At the PET-MAD-S 1.6 (machine-learned potential) level, orthorhombic In₃GaAs₃Sb (Pmm2) shows an enthalpy of formation of -0.3 eV per atom.

According to PET-OMAD-S (machine-learned potential), tetragonal SnGeSi₆ (P4̄2m) has an enthalpy of formation of 0.1 eV per atom.

According to RPA@r2SCAN, trigonal TaNb₂SiC₄ (P3m1) has an enthalpy of formation of 0.1 eV per atom.

According to PBEsol, rhombohedral CdGaAsO (R3m) has an enthalpy of formation of -0.7 eV per atom.

According to rev-vdW-DF2, RbAgPtF6 (P312) has an enthalpy of formation of -1.7 eV per atom.

At the MACE-MPA-0 (machine-learned potential) level, orthorhombic CsKAuSb (Ama2) shows an enthalpy of formation of -0.5 eV per atom.

According to HSE06, tetragonal ZrRhAu₂ (P4/mmm) has an enthalpy of formation of -0.5 eV per atom.

At the PBEsol level, trigonal MnNi₂Pt₉ (P3̄m1) shows an enthalpy of formation of -0.1 eV per atom.